Formula, Symmetry, Case, Theory, Isotropic surface stress f (tensile positive) [N/m]
SnV4O12, C2, "(001) surface, ending in O over half a plane of V and O", r2SCAN, -0.8
ScCoSi, No. 62, "(100) surface, Sc-terminated, with Co beneath", r2SCAN, 2.0
Sc2In, No. 194, "(0001) surface, terminated by a half-occupied layer of Sc, with ScIn beneath", r2SCAN, 0.5
Gd2Tl, No. 194, "(11-20) surface, Gd2Tl-terminated, with Gd2Tl beneath", r2SCAN, 1.3
Sr6Ge5N2, No. 59, "(010) surface, Ge-terminated, with Sr, Sr, Ge and N beneath", r2SCAN, 0.2
LiCaSi2, Pnma, "(100) surface, ending in half a plane of Li over Ca", r2SCAN, 0.0
Ba2Cu3VS6, No. 15, "(001) surface, Cu-terminated, with S beneath", r2SCAN, -0.1
double perovskite La2MgIrO6, -, "(010) surface, terminated by a half-occupied layer of O, with a half-occupied layer of O, La, O, MgIr, O, La and 2 O beneath", r2SCAN, 0.4
InIrO4, P21/c, "(11-1) surface, ending in O over O and O", r2SCAN, 1.8
ZrAuIn, No. 216, "(110) surface, ZrAuIn-terminated, with ZrAuIn beneath", r2SCAN, 0.4
CdSb2, No. 33, "(100) surface, CdSb-terminated, with 2 Sb beneath", r2SCAN+rVV10, 0.0
GaBr2, No. 52, "(100) surface, Ga-terminated, with a half-occupied layer of Br and 2 Br beneath", r2SCAN+rVV10, 0.0